B2 PdCu [Pm-3m]
functional: SCAN
density of states N(E) averaged over approximately E_F ± 0.2 eV: 0.901 states/eV per atom
average v_F: 3.281 10⁵ m/s

LaPtIn₃ [No. 107]
functional: r²SCAN
lowest optical-branch frequency at the BZ center (negative for an imaginary mode): 29.81 cm⁻¹

MgAgS₂O₆ [No. 12]
functional: GGA-PBEsol
density of states N(E) averaged over approximately E_F ± 0.4 eV: 0.252 states/eV per atom
highest Γ-point phonon frequency of the simulation cell: 1089 cm⁻¹

WPt₂Ni₂ [No. 12]
functional: SevenNet-0 (machine-learned potential)
remark: doubtful: it relaxed to a cell whose proportions differ from the given one's by over 8%
mean atomic volume: 13.6 Å3/atom

ScGeSe₃ [No. 148]
functional: PET-OMAD-S+D3(BJ) (machine-learned potential)
mean atomic volume: 22.5 Å3/atom

RhPdCu₆ [No. 123]
functional: LDA
remark: doubtful: it includes the strain energy of another functional's geometry
formation enthalpy: 0.00 eV atom⁻¹

CdBi₂PbO₆ [No. 146]
functional: HSE06
calculated min. direct gap: 3.160 eV

Mg₃V₂O₈ (magnesium orthovanadate) [No. 64], +3.6% [001] uniaxial strain
functional: HSE06
calculated min. direct gap: 4.965 eV
experiment: unstrained Mg3V2O8 (Cmce): optical gap = 3.85 eV (fundamental absorption boundary, optical absorption)

Li₂HF [No. 12]
functional: r²SCAN
remark: doubtful: it includes the strain energy of another functional's geometry
ΔH_mix relative to LiF (Fm-3m) and LiH (Fm-3m): 18.96 meV per atom

Sr₂AlNbO₆ (strontium aluminum niobate) [No. 225], +2% equibiaxial strain in (001)
functional: GGA-PBEsol
lowest optical-branch frequency at the BZ center (negative for an imaginary mode): -48.84 cm⁻¹

CsAgCdSe2 [Cmme]
functional: PBEsol+D3
remark: doubtful: it includes the strain energy of another functional's geometry
formation enthalpy: -0.69 eV atom⁻¹

AgZnGaS3 [Cm]
functional: evGW0@r2SCAN
calculated E_gap: 2.14 eV